PtBiSe (space group P213), (001) surface, 12.9 Å film by MS-PBEl → DOS within ~0.2 eV of EF 0.339 states/eV per atom
UCu2Si2 (space group I4/mmm), (100) surface, 7.8 Å film by DFT-r2SCAN → DOS within ~0.2 eV of EF 0.665 states/eV per atom, degree of spin polarisation around EF 40.83 %